Calculated properties

Q: What does r2SCAN+rVV10 give for the reaction AlHMe2 → C2H6Al* + H* (by C-H scission, with the H going to the surface's N; AlHMe2 = hydridodimethylaluminium) on bare TiN(100) surface (1.16 nm² periodic slab model)?
A: The length of the new H-N bond in the product is 1.04 Å.